We ran r²SCAN+U+rVV10 on FeH2Br5 (space group #11) and found that its enthalpy of formation is -0.39 eV/atom.

When ordered ScMg1.5Zn1.5 (space group #6) is calculated with r2SCAN, the enthalpy of formation is -0.20 eV/atom.

When C22H18Cl2N2Pd (space group #2) is calculated with r²SCAN+rVV10, the enthalpy of formation is -0.05 eV/atom.

We ran r²SCAN+U on K2SrUCl8 (space group #10) and found that its enthalpy of formation is -2.30 eV/atom.